Calculated properties

compound	symmetry	system	functional	remark	result	experimental value
GaAl4AsSb4	Imm2	(100) surface, 6.4 Å film	hybrid DFT (HSE06)	-	computed band gap 0.63 eV	-
Cu2Al3	P-3m1	Ta substituting for Al (6-fold site), 1 in 27	DFT (r2SCAN)	-	lattice parameter a 4.121 angstrom; lattice parameter c 5.005 angstrom; average distance from the impurity site to the 6 nearest atoms 2.597 angstrom; change in cell volume per atom 1.144 %	-
vacancy-ordered double perovskite rubidium hafnium chloride	-	Hf-site Te (Te<sub>Hf</sub>), site fraction 1/4	DD-PBE0	-	computed max. energy gap near E<sub>F</sub> 5.771 eV; computed energy separation between the highest filled and lowest empty states 5.771 eV	-
Sr<sub>2</sub>YCu<sub>3</sub>O<sub>6</sub>	P4/mmm, tetragonal	(101) slab, d<sub>slab</sub> = 10.7 Å	DFT (PBEsol)	-	E<sub>vac</sub> − E<sub>F</sub> 3.57 eV	-
La<sub>2</sub>AgSi<sub>3</sub>	P-6m2, hexagonal	(11-20) slab, d<sub>slab</sub> = 8.4 Å	DFT (PBEsol)	-	computed band gap 0.00 eV	-
Ba4PtP	C2/c	(001) surface, 6.3 Å film	hybrid DFT (HSE06)	doubtful: it includes the strain energy of another functional's geometry	surface energy σ 0.26 J m-2	-
Ti2CuSn	P4/mmm	neutral Sn-on-Ti antisite, 32-atom cell, from the pure elements	MACE-MPA-0 (machine-learned potential)	-	formation energy E<sub>f</sub> 0.96 eV	-
GaAl<sub>3</sub>N<sub>2</sub>P<sub>2</sub>	Cm, monoclinic	-	DFT (r2SCAN)	-	lattice parameter a 13.02 angstrom; unit cell dimension b 3.463 angstrom; lattice parameter c 5.995 angstrom	-
Rh<sub>2</sub>Pd<sub>7</sub>	P-31m, trigonal	(10-10) slab, d<sub>slab</sub> = 4.1 Å	DFT (r2SCAN)	-	surface energy σ 1.99 J m-2	-
SiP2O7	P21/c	In substituting for Si, 1 in 4	DFT (PBEsol)	-	total magnetic moment per cell 0.940 Bohr magnetons; largest atomic spin magnetic moment 0.091 Bohr magnetons	-
pseudowollastonite-type strontium metasilicate	-	-	r2SCAN+D3(BJ)-ATM	doubtful: it includes the strain energy of another functional's geometry	formation energy per atom -3.30 eV atom⁻¹	formation enthalpy -390.09 kcal/mol (298 K)
RhAu<sub>2</sub>Bi<sub>4</sub>	C2/m, monoclinic	neutral Bi antisite on the Rh site (Bi<sub>Rh</sub>), 28 atoms per supercell, pure elements as reference	BEEF-vdW	doubtful: it includes the strain energy of another functional's geometry	formation energy E<sub>f</sub> 2.39 eV	-